{"compound": "amorphous InGaZnO4 (cooled at 270 K/ps)", "system": "O atom (of a hydroxyl; neighbours Ga at 1.97 Å (which has 5 O), In at 2.22 Å (6 O), In at 2.48 Å (6 O); H at 0.978 Å; 0.98 Å from the defect) at an O vacancy holding two H (charge +2; as one H on metal and a hydroxyl; the missing O was bonded to 2 In and 2 Zn; nearest metals Zn at 1.7 Å, Zn at 1.9 Å, In at 2.9 Å, In at 3.4 Å and Ga at 3.5 Å)", "method": "r2SCAN", "remark": "not checked against measurements; a learned potential made the glass; includes a lasting rearrangement of the glass; without the cell's charged background, about 0.2 eV higher per unit of positive charge; with the core hole its sign may differ", "initial-state O 1s core-level binding energy shift relative to the O average in the defect-free film [eV]": 0.87, "initial-state contribution to the O 1s binding energy shift, referenced to the same atom with no defect present [eV]": 0.85}
{"compound": "cobalt disilicide", "space_group": "Fm-3m, no. 225", "system": "free-standing (110) slab, 0.75 nm thick,, slab of 4 atomic layers, ordered Cl adlayer (5 atoms/nm²) on the top surface, 300 K, transport along [1-10]", "method": "RPBE on rescaled r²SCAN geometries", "remark": "not checked against measurements", "Sharvin conductance per unit width [G₀/nm]": 4.78, "ballistic conductance per unit area [×10¹⁵ S/m²]": 0.487, "per-area ballistic conductance ratio (G/A)/(G/A)_bulk": 0.622, "conductivity relative to bulk at the same constant relaxation time": 0.342, "ballistic conductance normalised by that of the bare film for the same transport direction": 0.667}
{"compound": "excess B atom in non-crystalline Ru50Ta50", "system": "initially placed in the largest voids and relaxed, averaged over sites", "method": "r2SCAN", "remark": "not checked against measurements; a learned potential made the glass", "dissolution energy relative to bulk B [eV]": -1.14, "formation energy of the saddle-point configuration of the lowest-barrier hop, with μ_B = E(bulk B) [eV]": -0.01}
{"compound": "Si(100)-(2×1), with one Cl on each dimer atom", "system": "etch step (*O)2(*SiCl)SiCl + HCl(g) → (*O)(*SiCl)SiCl2 + *OH (HCl breaking the Si-O back bond; O inserted in two of its back bonds), 1.18 nm² cell", "method": "transition-state theory on r²SCAN+rVV10", "remark": "this method missed its lab check on barriers", "log10(r/s⁻¹) for barrier crossing per vacant site from the gas at 1 Torr and 25 °C": -19.2, "log10(r/s⁻¹) for barrier crossing per vacant site from the gas at 1 Torr and 250 °C": -9.8, "log10(r/s⁻¹) for barrier crossing per vacant site from the gas at 1 Torr and 600 °C": -4.7, "log10 of the elementary-step rate constant in s⁻¹ from the adsorbed state at T = 25 °C": -13.6, "log10 of the elementary-step rate constant in s⁻¹ from the adsorbed state at T = 250 °C": -3.4}
{"compound": "wurtzite GaN doped with Si (12.5% of cation sites), charge-compensated by cation vacancies (4.17% of cation sites)", "system": "fully relaxed, single Ga40Si6N48 SQS, single domain", "method": "PBEsol", "remark": "not checked against measurements", "33 component of the piezoelectric stress tensor e [C m⁻²]": 0.80, "31 component of the piezoelectric stress tensor e [C m⁻²]": -0.39, "15 component of the piezoelectric stress tensor e [C m⁻²]": -0.29, "e31,f [C m⁻²]": -0.58}
{"compound": "aluminum nitride", "system": "substitutional As on the N site (As_N), charge 0, atom: N with 4 Al at 1.91 to 1.92 Å, 4.9 Å from the defect", "method": "r2SCAN", "ground-state q_Bader(N) [e]": -2.41, "shift in the QTAIM atomic charge of N from its value in the defect-free crystal [e]": -0.01}
{"compound": "4H-silicon carbide", "space_group": "P63mc, no. 186", "system": "substitutional N on the C site adjacent to substitutional O on the C site (N_C–O_C), 4H polytype, charge 0, spin 1/2, on the hexagonal site of C and the quasi-cubic site of C, about Cs symmetry, nucleus: Si with 3 C at 1.86 to 2.00 Å and 1 Si at 2.47 Å, 2.47 Å from the atom with the most spin", "method": "PBEsol on HSE06 geometries", "remark": "this charge is never the stable one; the isotropic part lacks core polarization", "A_iso(²⁹Si) [MHz]": -26.9, "anisotropic HF interaction constant b for ²⁹Si (defined by A∥ = a + 2b) [MHz]": -1.83}
{"compound": "MgO(111) (fluorinated, initial bridging F: 13.1 nm⁻², O replaced: 6.6 nm⁻², 2 F added per O removed)", "system": "in-plane supercell area: 0.92 nm2", "method": "r²SCAN+rVV10", "remark": "a rebuilt layer, which a real surface needn't reach", "mean QTAIM charge of added fluorine bonded to 4 neighbouring Mg, with at least one such neighbour more than 0.6 Å above it [e]": -0.93, "average F-Mg bond length for added F bonded to 4 Mg (at least one of them more than 0.6 Å above the F) [Å]": 2.088}
{"compound": "AlN (wurtzite), Y content 50% of cation sites", "system": "fully relaxed, single Al24Y24N48 SQS, single domain", "method": "r²SCAN+rVV10", "remark": "this method missed its lab check", "d33 piezoelectric coefficient [pm/V]": 33.0, "d31 piezoelectric coefficient [pm/V]": -13.6, "d15 piezoelectric coefficient [pm/V]": -3.8, "effective piezoelectric coefficient d33,f of a clamped film along c [pm/V]": 15.17}
{"compound": "gas-phase ion-pair formation e⁻ + FeCpCl(CO)2 → FeCpCl(CO)⁻ + CO⁺ + e⁻", "method": "ωB97M-V//ωB97X-D3(BJ)", "remark": "not checked against measurements; the double hybrid and the other functionals disagree; a ground state's spin is unsure", "thermodynamic threshold (T = 0 K) [eV]": 13.34}
{"compound": "rhombohedral yttrium oxyfluoride", "space_group": "R-3m, no. 166", "system": "substitutional Ta on the Y site (Ta_Y)", "method": "r2SCAN", "remark": "this charge state isn't settled", "tantalum Bader net charge at a total defect charge of -2 [e]": 1.41}
{"compound": "Cl-terminated Ge(110)", "system": "neutral B atom on Ge's site, 1.36 nm² simulation cell", "method": "rev-vdW-DF2//r²SCAN+rVV10", "remark": "r2SCAN+rVV10 missed its lab check; includes the strain of a crowded layer", "surface segregation energy referenced to layer 6, negative if favored [eV]": -0.49, "E(layer 2) − E(layer 6) [eV]": -0.23, "ΔE_seg from layer 6 to layer 3, negative when the atom prefers layer 3 [eV]": -0.09, "layer-6-to-layer-4 segregation energy, negative values favour segregation [eV]": -0.06, "segregation energy from the sixth atomic layer to the top atomic layer, with that site's Cl gone to the gas as ½ Cl2 (negative if favourable) [eV]": 1.31}
{"compound": "gaseous AlH(tBu)", "system": "name: (tert-butyl)hydridoaluminium", "method": "ωB97M-V//ωB97X-D3(BJ)", "IP_ad [eV]": 6.26}
{"compound": "gaseous hmds", "system": "name: bis(trimethylsilyl)aminyl radical", "method": "ωB97X-D3(BJ)", "r(C–H) [Å]": 1.102, "smallest silicon-carbon bond distance [Å]": 1.868, "max. Si-C bond distance [Å]": 1.876, "r(Si–N) [Å]": 1.735}
{"compound": "180° domain wall on the (11-20) plane in wurtzite CuI", "system": "armchair boundary between domains of opposite polarity", "method": "r2SCAN", "remark": "not checked against measurements", "domain wall formation energy per unit area [mJ/m²]": 33.8, "DW migration barrier (whole wall, one step) [mJ/m²]": 71.1, "change in polarization across the domain wall [μC cm⁻²]": 52.3}
{"compound": "Mo:HfO2, monoclinic P21/c, with Mo on 6.25% and compensating vacancies on 3.12% of the cation sites", "system": "0 GPa, Hf29Mo2O64 quasirandom supercell, single configuration", "method": "HSE06 on r²SCAN+rVV10 geometries", "remark": "not checked against measurements", "ΔE relative to the polar Pca2_1 phase [meV per formula unit]": -71.1}
{"compound": "HN(CH3)2 adsorbed on Si/Ti-terminated C54-TiSi2(131) (axes a < b < c)", "method": "r²SCAN+rVV10//rev-vdW-DF2", "remark": "the same calculation in rev-vdW-DF2 missed its lab check on binding energies", "ΔG_ads (harmonic approximation, 200 °C, 10 Pa) [eV]": -0.53, "ΔG_ads (harmonic approximation, 300 °C, 10 Pa) [eV]": -0.29, "ΔG_ads (harmonic approximation, 400 °C, 10 Pa) [eV]": -0.04}
{"compound": "polar orthorhombic (Pca21) Hf0.5Zr0.5O2 with Ga on 12.5% of the cation sites and compensating vacancies on 3.12% of the O sites", "system": "(001) film at -2% biaxial strain, one quasi-random Hf14Zr14Ga4O62 cell, single domain, axis 1 the long one and 3 along the polarization as counted from fluorite", "method": "PBEsol", "remark": "not checked against measurements", "piezoelectric strain coefficient d33,f of a clamped thin film, normal to the film plane [pm/V]": -3.01}
{"compound": "the gas-phase dissociative electron attachment e⁻ + Ca(OH)2 → Ca(OH)⁻ + OH", "method": "B2GP-PLYP-D3(BJ)//ωB97X-D3(BJ)", "remark": "not checked against measurements", "thermodynamic threshold (T = 0 K) [eV]": 3.80}
{"compound": "a-In–Ga–Zn–O with cation ratio In:Ga:Zn = 5:1:3", "system": "O atom (bonded to 2 In and 1 Zn; to 2 In and 2 Zn without the defect; 1.77 Å from the defect) at interstitial H (charge -1; as a hydroxyl; nearest metals Zn at 2.6 Å, In at 2.8 Å, In at 2.9 Å, In at 3.1 Å and In at 3.1 Å)", "method": "HSE06 on r²SCAN geometries", "remark": "such values missed their lab check; a learned potential made the glass; metals trap two of the electrons, and in HSE06 such forms are almost never as stable as charge +1; includes a lasting rearrangement of the glass", "C_Q(¹⁷O) [MHz]": 3.70}
{"compound": "SiO2(101) (α-cristobalite, single SiOH: 4.9 nm⁻²)", "system": "C atom (in a molecule with no bond to the surface; bonded to H, N and C; one of 2 alike) of intact adsorbed pyridine, coverage 0.61 × 10¹⁴ cm⁻²", "method": "PBEsol ΔSCF on r²SCAN+rVV10 geometries", "remark": "its lab check passed, but had no case like this", "C 1s core ionization energy (relative to the vacuum level of the surface with no adsorbate, calibrated using one experimental peak) [eV]": 291.45}
{"compound": "protolytic ligand substitution of WF6(g) with (CH3)3CNH2(g) that produces W((CH3)3CNH)F5(g) and releases HF(g)", "method": "ωB97X-D3(BJ)", "activation entropy ΔS‡ at 298 K and 1 bar for the singlet pathway from isolated reactants [J/(mol K)]": -176.4, "ZPE contribution to ΔH‡ relative to the separated reactants on the singlet surface [kJ mol⁻¹]": 1.3}
{"compound": "reaction LaH2(OH)(g) + e⁻ → LaH(OH)⁺(g) + H(g) + 2e⁻", "method": "B2GP-PLYP-D3(BJ)//ωB97X-D3(BJ)", "remark": "not checked against measurements", "thermodynamic threshold (T = 0 K) [eV]": 8.02}
{"compound": "interstitial H near the interface of amorphous HfO2 on amorphous Al2O3", "system": "0.8 Å into the amorphous Al2O3 from interface 2, bonded to 1 O at charge +1, bonded to 2 Hf at charge -1, Fermi level at the VBM of amorphous HfO2, against H2 molecules", "method": "HSE06", "remark": "one site in one model; not converged with the cell's size; not checked against measurements", "formation energy (q = -1) [eV]": 3.77}
{"compound": "TiN(001)–monoclinic HfO2(010)–TiN(001) sandwich structure", "system": "O atom (bonded to 3 Hf at 2.04 to 2.13 Å; 2.6 Å from the defect's centre; 4.3 Å into the monoclinic HfO2(010) from the electrode's outer plane) at F on O's site (2.1 Å into the monoclinic HfO2(010) from the electrode's outer plane) in a stack", "method": "r2SCAN", "remark": "one small model of the interface; the stack has a lower, rebuilt form; includes a wider rearrangement of the stack; atoms move off their sites", "net atomic charge of O from Bader analysis of the ground state [e]": -1.32, "number of electrons gained by the core-ionized atom in bands within ~1 eV of E_F": 0.01}
{"compound": "β-Si3N4(0001) with 6.0 F and 6.0 NH per nm²", "system": "C atom (in C2H6Al; bonded to 3 H and Al; one of 2 alike) of reacted AlMe3 (split into C2H6AlF (with F from the slab, with no bond to the surface) and CH3 (on Si)), coverage 0.67 per nm²", "method": "PBEsol ΔSCF on r²SCAN+rVV10 geometries", "remark": "not checked against measurements; other products may be lower", "C 1s binding energy shift relative to C bonded to 3 H and Al in gas-phase trimethylaluminum [eV]": -0.19}
{"compound": "polar Pca2₁ phase of HfO2 with 3.12 cat.% Sr and compensating vacancies on 1.56% of O sites", "system": "(001)-oriented film at 0% biaxial strain, single Hf31SrO63 special quasirandom structure", "method": "r²SCAN+rVV10", "effective CN of Sr": 6.3, "mean bond length at Sr sites [Å]": 2.434, "effective CN of Hf": 6.7, "mean bond length at Hf sites [Å]": 2.128, "effective CN of O": 3.4, "mean bond length at O sites [Å]": 2.129}
{"compound": "gaseous B(OH)3", "method": "PBE0-D3(BJ)", "d(B-O), centre to ligand [Å]": 1.366, "IAO atomic charge at the B center [e]": 0.74, "central-atom B charge from Bader charge analysis [e]": 2.39}
{"compound": "TiN(111) with a full monolayer of O at the next-layer N lattice sites and 1/3 ML H bonded to O", "system": "dicarbonyl(cyclopentadienyl)(ethyl)ruthenium adsorbed, 0.93 nm² periodic slab model", "method": "RPBE//r²SCAN+rVV10", "remark": "not checked against measurements", "energy change on adsorption of the intact molecule (negative if bound) [eV]": 0.23}
{"compound": "O diffusion along the coincidence interface of Cu(111) with Ta-terminated WC-type TaN(0001)", "system": "commensurate 4:3 interface supercell, rotated 30°, TaN strained -0.6%/-0.6%", "method": "PBEsol", "remark": "the same calculation in r2SCAN missed its lab check; an idealized interface", "O interstitial migration barrier along [-101] [eV]": 1.53, "O interstitial migration barrier along [1-21] [eV]": 1.53}
{"compound": "second intermediate that forms as HF cleaves the Si–N bond of an aqueous Si(OH)3-N(SiH3)2 cluster representing silicon nitride", "system": "3 further explicit waters, etchant at 1 mol/L, associative path; at this point: adduct", "method": "B3LYP-D4/C-PCM", "r(Si–N_leaving) [Å]": 2.064, "Si–F bond distance (new bond) [Å]": 1.694, "angle between the newly bound group and the leaving group at the reaction center [degrees]": 175}
{"compound": "gas-phase formation of SiH(CH3)3 and BH2CH3 from Si(CH3)4 and BH3 via ligand exchange", "method": "transition-state theory with Eckart tunneling on PW6B95-D3(BJ)//ωB97X-D3(BJ)", "remark": "not checked against measurements", "log₁₀ of the second-order rate constant (cm³ molecule⁻¹ s⁻¹) in the infinite-pressure limit at 100 °C": -19.8, "log₁₀ of the second-order rate constant (cm³ molecule⁻¹ s⁻¹) in the infinite-pressure limit at 200 °C": -18.4, "log₁₀ of the second-order rate constant (cm³ molecule⁻¹ s⁻¹) in the infinite-pressure limit at 300 °C": -17.5, "log₁₀ of the second-order rate constant (cm³ molecule⁻¹ s⁻¹) in the infinite-pressure limit at 400 °C": -16.9}